First-principles data

With r2SCAN + T-matrix and Boltzmann transport, we obtain for Er on In's site in zinc-blende InAs [F-43m] (neutral, 1e20 defects/cm³) (remark: this method missed its lab check; the host's gap nearly or wholly closes in this functional) an average inverse phonon lifetime due to defects at 0.5 THz of 0.21 ns⁻¹, an average inverse phonon lifetime due to defects at 1 THz of 9.5 ns⁻¹, an average inverse phonon lifetime due to defects at 1.5 THz of 54 ns⁻¹ and an average inverse phonon lifetime due to defects at 2 THz of 22 ns⁻¹.
Calculations on an O atom (neighbours Ga at 1.98 Å (which has 5 O), In at 2.19 Å (5 O), Ga at 2.20 Å (6 O), In at 2.32 Å (4 O); 2.22 Å from the defect) at an O vacancy (charge +1; the missing O was bonded to 2 In and 1 Ga; nearest metals Ga at 1.9 Å, In at 2.1 Å, In at 2.4 Å, Ga at 3.0 Å and Ga at 3.4 Å) in amorphous In-Ga oxide (In:Ga = 1:2) with HSE06 on r2SCAN geometries (remark: a learned potential made the glass; this form is never the stable one in HSE06) yield a s-channel spin population in the atom's projector augmented-wave sphere of 0.006 electrons and a p-orbital spin population in the atom's PAW sphere of 0.054 electrons.
Calculations on the reaction Ni(Cp)* → Ni(cyclo[CCHCHCHCH])* + H* on Al/Ni-terminated NiAl(110) with RPBE//rev-vdW-DF2 yield a forward activation barrier from the adsorbed reactant of 2.05 eV.
Calculations on a free-standing HfO₂ slab (parent phase: tetragonal P42/nmc, orientation: (101), cation layers: 8) (indices referred to a 3.6 × 3.6 × 5.2 Å cell, in-plane lattice parameters optimized, as-cut areas used, clean surfaces) with r2SCAN+rVV10 (remark: not checked against measurements; the film left that phase as it relaxed, and what it became depends on the search) yield a cation-plane spacing d(1–2), numbered from the outermost plane, mean of top and bottom of 3.470 Å, a cation-plane spacing d(2–3), numbered from the outermost plane, mean of top and bottom of 3.487 Å, a cation-plane spacing d(3–4), numbered from the outermost plane, mean of top and bottom of 3.495 Å and a cation-plane spacing d(4–5), numbered from the outermost plane, mean of top and bottom of 3.497 Å.
With ωB97M-V//PBE0-D3(BJ), we obtain for the gas-phase reaction SnMe3(OtBu) → SnMe2(OtBu) + Me a bond dissociation energy at 298 K (as an enthalpy) of 289.2 kJ/mol, a G(products) − G(reactants) at 298 K and 1 bar of 241 kJ/mol, a G(products) − G(reactants) at 500 K and 1 bar of 208 kJ/mol and a G(products) − G(reactants) at 700 K and 1 bar of 175 kJ/mol.
With rev-vdW-DF2, we obtain for substrate-free 1L h-BN with one adsorbed P atom (remark: not checked against measurements) a binding energy of the free neutral atom to the sheet (positive if bound) of 0.15 eV.
With DFT-HSE06, we obtain for a carbon dopant on a gallium site in CuAu-ordered Ga₀.₅Al₀.₅As (alloy with an ordered atomic arrangement) (remark: this method missed its lab check on levels) a ZPL energy for hole capture by the 0 charge state of 1.27 eV, an E_rel (h⁺ capture at q = 0) of 0.18 eV, a mean energy of the phonons coupled to hole capture by a centre of charge 0 of 31 meV, a lower bound on the Huang–Rhys factor S for hole capture in charge state 0 of 5.9, a classical barrier ΔEb for non-radiative hole capture in the 0 charge state of 1.64 eV and a luminescence band maximum for radiative capture of a hole by the defect with charge 0 of 1.09 eV.
Calculations on wurtzite GaN doped with 16.7% Y on the cation sites ((0001) film, +2% biaxial strain, one Ga₄₀Y₈N₄₈ SQS) with DFT-r2SCAN (remark: not checked against measurements) yield a piezoelectrically stiffened longitudinal sound velocity along the c axis of 6.98 km s⁻¹.
Calculations on the MnP-type NiSi (110) twin boundary with Ni in place of Si (2.94 solute atoms/nm²) with PBEsol + Landauer transport (remark: the same calculation in r2SCAN missed its lab check on pure metals' clean boundaries; may not be converged) yield an excess specific resistance relative to the clean boundary of 0.37 fΩ m², an ASR (area-specific resistance) of 1.51 fΩ m², a mean electron reflection probability of 48.3 % and a Landauer conductance per unit area of 0.3188 ×10¹⁵ S/m².
Calculations on the gas-phase dissociation WEtCl5 → WCl5 + C2H5 with r2SCAN-D4//ωB97X-D3(BJ) (remark: not checked against measurements) yield a bond dissociation energy at 0 K of 0.93 eV.
With DFT (LDA), we obtain for the antipolar Pbca phase of Hf₀.₅Zr₀.₅O₂ with Mg substituted on 3.12% of the cation sites and 1.56% of the O sites vacant for charge compensation (-2% biaxial strain relative to the polar phase's (001) plane, lowest-energy orientation for this phase, one Zr₁₆Hf₁₅MgO₆₃ SQS cell) (remark: not checked against measurements) a smallest of the three pseudocubic lattice parameters of 4.896 Å, an intermediate edge length of the pseudocubic cell of 5.084 Å and a maximum pseudocubic lattice parameter of 5.198 Å.
With HSE06//r2SCAN+rVV10, we obtain for the reaction NH2(surface) + 1/2 F2(g) → F(surface) + 1/2 N2(g) + H2(g) on GaN(0001), with NH2 on three in four of the top Ga atoms and NH3 on the rest, after replacing 8.6 NH2 per nm² by F (1.05 nm² cell) (remark: not checked against measurements; the polar slab has an unscreened field) an integral reaction energy at this coverage, averaged from zero coverage of -2.70 eV.
Calculations on the gas-phase EI fragmentation RuO₂I₂ + e⁻ → [RuOI₂]⁺ + O + 2e⁻ with B2GP-PLYP-D3(BJ)//ωB97X-D3(BJ) (remark: not checked against measurements) yield a thermochemical reaction threshold ΔE(0 K) of 13.13 eV.
With DFT-HSE06, we obtain for a nitrogen interstitial in β-trisilicon tetranitride (charge +2, spin 1/2, about Cs symmetry, nucleus: N with 3 Si at 1.67 to 1.74 Å, 2.57 Å from the atom with the most spin) a p-orbital spin population in the atom's PAW sphere of 0.054 electrons.
Calculations on Ca adatom on free-standing 1L 1H-TaS₂ with one V_Ta point defect with r2SCAN+rVV10 on rev-vdW-DF2 geometries (remark: not checked against measurements; leaving the opening costs more; noisy, as this method makes the sheet falsely magnetic) yield a permeation barrier across the sheet, referenced to the lowest-energy site of 1.14 eV.
Calculations on a vacancy of C next to interstitial H in 4H-SiC [P63mc] (4H polytype, charge 0, spin 1/2, on the quasi-cubic site of C, about Cs symmetry, nucleus: Si with 4 C at 1.87 to 1.90 Å, 3.02 Å from the atom with the most spin, mean of 2 alike) with r2SCAN on HSE06 geometries (remark: the isotropic part lacks core polarization) yield a ²⁹Si isotropic hyperfine coupling constant of -16.7 MHz and an anisotropic part b of the silicon-29 hyperfine interaction (where A∥ = a + 2b) of -1.64 MHz.
Calculations on butylphosphonic acid adsorbed on Si(100)-(2×1), with one H on each dimer atom (1.18 nm² cell) with rev-vdW-DF2//r2SCAN+rVV10 (remark: not checked against measurements) yield an E_ads of the molecule (negative = bound) of -0.65 eV.
With rev-vdW-DF2, we obtain for substitutional Si on the Ta site 3.7 Å below the N-terminated ε-TaN(10-11) surface (remark: this method missed its lab check on pure metals; metastable, as a structure with a displaced host atom lies lower) a Si-for-Ta substitution energy vs. solid silicon and tantalum of 4.58 eV.
Calculations on an O atom (bonded to 1 In and 2 Ga; 3.66 Å from the defect) at interstitial H (charge +1; as a hydroxyl; nearest metals Ga at 2.3 Å, Ga at 2.6 Å, Ga at 2.6 Å, Ga at 2.7 Å and Ga at 2.9 Å) in a-In-Ga-O (cation ratio In:Ga = 1:5) with HSE06 on r2SCAN geometries (remark: such values missed their lab check; a learned potential made the glass) yield a C_Q(¹⁷O) of 6.74 MHz.
Calculations on beta-Ga₂O₃ (C2/m) containing 3.2×10²¹ tantalum atoms per cubic centimeter in place of 8.33% of its gallium atoms (neutral dopants periodically arranged on sites with 6-fold oxygen coordination, undoped lattice constants from r2SCAN, SOC omitted) with HSE06 on r2SCAN geometries (remark: not checked against measurements; dopant states pin the Fermi level, so the carrier count is an estimate) yield a net magnetic moment per dopant of 1.34 μ_B, a Ta local moment of 0.96 μ_B and a spin moment on the atoms adjacent to Ta of -0.01 μ_B.
With r2SCAN ΔSCF on r2SCAN+rVV10 geometries, we obtain for a surface Co atom (bonded to 9 Co, and to N of the adsorbate; 0.2 Å above the adsorbate-free surface's top heavy atom; one of 2 alike) beside intact adsorbed SiMe2(NMe2)2 on bare Co(0001) (coverage 1.19 per nm²) (remark: its lab check passed, but had no case like this; about the mean of a spin-split line) a Co 2p3/2 CLS relative to the substrate component of -0.13 eV, a Co 2p3/2 CLS in the initial-state approximation, relative to the substrate peak of -0.20 eV and a ΔBE_final(Co 2p3/2) vs. substrate peak of 0.07 eV.
With ωB97X-D3(BJ), we obtain for the gas-phase oxidative addition Ru(CH2CHCH2)2 + SiH2Cl2 → RuH(CH2CHCH2)2(SiHCl2) a Ru Hirshfeld charge (first reactant) of 0.36 e, a length of the reacting Si–H bond in the second reactant of 1.47 Å, a Si-H Mayer BO (reacting bond, reactant 2) of 0.94 and a silicon partial charge in reactant 2 (Hirshfeld scheme) of 0.35 e.
Calculations on monoclinic ZrO₂, space group P21/c, with Gd on 6.25% and Nb on 6.25% of cation sites (unstressed, disorder represented by a single Zr₂₈Gd₂Nb₂O₆₄ quasirandom cell) with DFT-r2SCAN (remark: not checked against measurements) yield a relative energy with respect to the ferroelectric Pca2_1 phase of -40.3 meV per formula unit.
With transition-state theory on optB88-vdW//r2SCAN+rVV10, we obtain for (cyclopentadienyl)tris(dimethylamido)hafnium adsorbed on a full inhibitor layer of benzotriazole (bound by benzotriazole → C6H5N3*; 2.0 per nm²) on bare W(110) (1.48 nm² cell) (remark: not checked against measurements; the adsorbed precursor has a lower state, perhaps behind a barrier; with estimated vibrations) an Arrhenius activation energy of molecular desorption at 250 °C of 1.22 eV, a log10 of the rate constant for non-dissociative desorption in s⁻¹ at 150 °C of 4.5, a log10 of the rate constant for non-dissociative desorption in s⁻¹ at 250 °C of 7.3 and a log10 of the rate constant for non-dissociative desorption in s⁻¹ at 350 °C of 9.2.
Calculations on the gas-phase reaction Ti(N(CH3)2)4 + cyclo[NHSiH2NHSiH2] → Ti(cyclo[NSiH2NHSiH2])(N(CH3)2)3 + HN(CH3)2 (second reactant: a molecular model of a silazane ring of two Si; surface modeled: silicon nitride) with r2SCAN-D4//ωB97X-D3(BJ) (remark: not checked against measurements; a structure keeps a stray imaginary mode) yield a reaction enthalpy ΔHr (298 K) of -24.3 kJ/mol.
With r2SCAN with spin–orbit coupling + Boltzmann transport, we obtain for MgCuSn [F-43m] (remark: the same calculation in r2SCAN missed its lab check) an electron mean free path at 295 K, ρλ/ρph of 18.0 nm and a λe (current-weighted, T = 295 K) of 18.8 nm.
With r2SCAN+rVV10//rev-vdW-DF2, we obtain for the bond-breaking step that turns adsorbed CH₃NH₂ into adsorbed CH₃NH plus hydrogen adatom on Co/Si-terminated CoSi₂(110) (remark: not checked against measurements) an energy change of the surface reaction, each species adsorbed on its own of -0.50 eV.
With PBE0-D3(BJ)//ωB97X-D3(BJ), we obtain for the gas-phase ion-pair formation e⁻ + Zn(NHtBu) → Zn⁺ + NHtBu⁻ + e⁻ (remark: not checked against measurements) a thermochemical reaction threshold ΔE(0 K) of 9.46 eV.
With B2GP-PLYP-D3(BJ)//ωB97X-D3(BJ), we obtain for the gas-phase dissociative ionization e⁻ + SiMeBr2 → SiMeBr + Br⁺ + 2 e⁻ (remark: not checked against measurements) a thermochemical reaction threshold ΔE(0 K) of 14.37 eV.
With binary-encounter-Bethe (BEB) theory on Hartree-Fock orbitals with an ωB97M-V threshold, we obtain for gaseous In(SiH3)2 (name: bis(silyl)indium) (remark: not checked against measurements) a Maxwellian EII rate coefficient at kT_e = 2 eV of 1.2e-15 m³/s, a Maxwellian EII rate coefficient at kT_e = 3 eV of 6.1e-15 m³/s, a Maxwellian EII rate coefficient at kT_e = 5 eV of 2.9e-14 m³/s and a Maxwellian EII rate coefficient at kT_e = 10 eV of 1.2e-13 m³/s.
Calculations on an O atom (bonded to 1 In, 1 Ga and 1 Zn; to 2 In, 1 Ga and 1 Zn without the defect; 3.38 Å from the defect) at an O vacancy holding one H (charge -1; as H on metal; the missing O was bonded to 3 In and 1 Ga; nearest metals Zn at 1.4 Å, In at 1.8 Å, In at 2.3 Å, Ga at 3.0 Å and Ga at 3.5 Å) in underdense amorphous InGaZnO₄ of density 5.53 g/cm³ with LAK on r2SCAN geometries (remark: such values missed their lab check; a learned potential made the glass; metals trap two of the electrons, and in HSE06 such forms are almost never as stable as charge +1; includes a lasting rearrangement of the glass; the sign means little, as η is near 1) yield a C_Q(¹⁷O) of 3.28 MHz.
Calculations on a freestanding rutile-type TiO₂ (P42/mnm) nanosheet with (100) faces and a thickness of 6 cation layers (2×2 cell, with 1 × (O replaced by 2 F) on each face per 54 Å² cell) with r2SCAN+rVV10 (remark: not checked against measurements) yield an average bond length of 2-fold coordinated F at the surface with the lower vacuum level of 2.00 Å, a mean Bader (AIM) charge per F atom bonded to 2 cations at the face whose vacuum level lies lower of -0.72 e, an average bond length of 2-fold coordinated O at the surface with the lower vacuum level of 1.82 Å, a mean Bader (AIM) charge per O atom bonded to 2 cations at the face whose vacuum level lies lower of -1.05 e, an average bond length of 3-fold coordinated O at the surface with the lower vacuum level of 2.04 Å and a mean Bader (AIM) charge per O atom bonded to 3 cations at the face whose vacuum level lies lower of -1.25 e.